r2SCAN+rVV10 with HSE06 band edges gives Pbcn FeAl3Si2(001) on P42/mnm GeO2(100), fit 2 (remark: this method failed a lab check: a barrier's change between two metals on one substrate) a barrier height Φ_Bn of -0.224 eV and a barrier height Φ_Bp of 3.97 eV.